As measured, Mg3As2 (cubic, Ia-3) has a band gap of 2.6 eV. According to GW (G0W0 from PBE), Mg3As2 in Pn-3m has a calculated energy gap of 1.38 eV. According to LDA, silver replacing palladium in trigonal cesium palladium platinum carbide Cs4PdPtC4 in P-3m1 (substitution level 1/4) (remark: doubtful) has a total magnetic moment per cell of 0.002 μ_B and a maximum site-projected spin moment of 0.000 μ_B. According to Stillinger-Weber (force field), Cd4HgTe2Se3 in Cm has a Voigt–Reuss–Hill shear modulus of 23.49 GPa, a Young's modulus E in the Hill approximation of 60.65 GPa, a maximum phonon frequency at Γ (simulation cell) of 242.4 1/cm, a ΔE_mix vs. Imm2 Cd4HgTe5 and Imm2 Cd4HgSe5 of 15.94 meV per atom, a VRH Poisson's ratio of 0.291 and a polycrystalline longitudinal sound velocity of 3.557 km/s. According to PET-MAD-S 1.6 (machine-learned potential), a (11-20) slab of α-silver gallium oxide (7.5 Å thick) has an E_surf of 1.11 J/m2. At the GGA-PBEsol level, nickel replacing platinum in half-Heusler yttrium platinum bismuthide (substitution level 1/8) (remark: doubtful) shows a substitution energy E_sub of 1.06 eV. According to PET-OMat-S (machine-learned potential), a neutral hafnium-on-titanium antisite defect (site 2 of 2) in tetragonal hafnium titanium oxide HfTi3O8 in P-4m2 (pure-element reservoirs, 48-atom supercell) has a ΔEf of -1.38 eV. At the GGA-PBEsol level, Sb substituting for Pb (site 2 of 2) in Pb3ZrTi2O9 in Pmm2 (1 in 6) (remark: doubtful) shows a substitution energy E_sub of 1.34 eV. According to GGA-PBE, a neutral selenium-on-sulfur antisite defect in trigonal Zn3SSe2 in P3m1 (pure-element reservoirs, 24-atom supercell) has a ΔEf of 0.15 eV. At the GGA-PBEsol level, a (100) slab of D022-TiGa3 (7.5 Å thick) shows a workfunction of 4.43 eV. According to PET-OMat-S+D3(BJ) (machine-learned potential), a (11-20) slab of rhombohedral Zn2SeTe in R3m (4.1 Å thick) has an E_surf of 0.39 J/m2. At the LDA level, a (010) slab of monoclinic In2Al2BAs5 in Cm (6.0 Å thick) shows an electron affinity χ of 4.89 eV. At the GGA-PBEsol level, tungsten replacing tantalum in tetragonal intermetallic TaNbRu2 in P4/mmm (doped with 25% tungsten and biaxially strained by -0.8% in the (001) plane) shows an electronic density of states near the Fermi level (within about 0.4 eV) of 0.852 states/eV per atom. At the PW91 level, a (010) slab of β-LiAsSe2 (13.5 Å thick) (remark: doubtful: it includes the strain energy of another functional's geometry) shows an E_surf of 0.18 J/m2. According to GGA-PBE, silicon replacing nitrogen (site 2 of 3) in tetragonal scandium indium nitride Sc3InN4 in P4/mmm (-2.4% (001) epitaxial strain, dopant fraction 1/16) (remark: doubtful: the moment doesn't fit the electron count, so bands are partly filled on this k-mesh) has a calculated energy of the lowest unoccupied state relative to the highest occupied state of 0.000 eV. At the GGA-PBE level, orthorhombic yttrium nickelate in Pnma shows a mean atomic volume of 10.8 Å³/atom. According to PET-MAD-S 1.6 (machine-learned potential), neutral hydrogen in an interstitial position in hexagonal diamond silicon in P63/mmc (pure-element reservoirs, 36-atom supercell) has a ΔEf of 1.21 eV. At the r²SCANh level, a (100) slab of orthorhombic BaBiO2Cl in Cmcm (5.8 Å thick) shows an electron affinity χ of 3.08 eV. As measured, SnO2 (P42/mnm) has an ionisation energy of 7.9 eV. At the r²SCAN level, the (0001) surface of SnO2 in P3221 (8.3 Å film) shows an ionisation energy of 7.68 eV. According to MACE-MPA-0 (machine-learned potential), rhombohedral Ga7AsSb6 in R3m has an elastic constant C44 of 22.26 GPa, a VRH Poisson's ratio of 0.281 and a HV (empirical estimate) of 3.848 GPa. According to GGA-PBEsol, a neutral selenium-site vacancy in a sheet of gallium selenide (in-plane strain εxx = εyy = +2%, 36 atoms per cell) has an out-of-plane distance between the outermost atoms of 4.977 Å, a mean radial displacement of the defect's first coordination shell (positive outward) of -0.261 Å and a maximum displacement of a host atom from its unrelaxed position of 0.306 Å. According to r²SCAN, triclinic InGa3P3As in P1 has an electron effective mass of 0.10 mₑ. According to MACE-MPA-0 (machine-learned potential), the (100) surface of Cr3B4 in Immm (5.8 Å film) has an E_surf of 3.45 J/m2. At the PET-OMAD-S (machine-learned potential) level, Zr substituting for Ti in TiWSi4 in F222 (1 in 6) shows a substitution energy E_sub of 0.44 eV. According to PET-OMAD-S (machine-learned potential), a neutral indium-site vacancy (site 2 of 2) in trigonal indium gallium antimonide In2GaSb3 in P3m1 (pure-element reservoirs, 24-atom supercell) has a ΔEf of 2.15 eV.